DFT results

When CaCo2Sn2 [I4/mmm] is calculated with r2SCAN, the density of states within about 0.2 eV of the Fermi energy is 0.489 states/eV per atom.

We ran r2SCAN on a (101)-oriented Ti2MoGa2 surface [P4/mbm] (12.1 Å thick film) and found that its density of states within about 0.2 eV of the Fermi energy is 0.642 states/eV per atom.

When a (110)-oriented TiTcCoSn surface [F-43m] (8.7 Å thick film) is calculated with TASK, the density of states within about 0.2 eV of the Fermi energy is 0.574 states/eV per atom.

We ran r2SCAN on a (11-20)-oriented HfTiN surface [P3m1] (12.4 Å thick film) and found that its density of states within about 0.2 eV of the Fermi energy is 0.666 states/eV per atom.

We ran optPBE-vdW on a (101)-oriented RuRh4Al5 surface [P4/mmm] (5.8 Å thick film) and found that its density of states within about 0.2 eV of the Fermi energy is 0.618 states/eV per atom.

We ran r2SCAN on Pd4Cu3In2 [C2/m] and found that its density of states within about 0.2 eV of the Fermi energy is 0.342 states/eV per atom.

When a (0001)-oriented PdAu3 surface [P63/mmc] (9.4 Å thick film) is calculated with r²SCAN+SOC (remark: doubtful), the density of states within about 0.2 eV of the Fermi energy is 0.383 states/eV per atom.

We ran r2SCAN on a (100)-oriented Rh4Zn3Sb surface [I4/mmm] (6.5 Å thick film) and found that its density of states within about 0.2 eV of the Fermi energy is 0.548 states/eV per atom.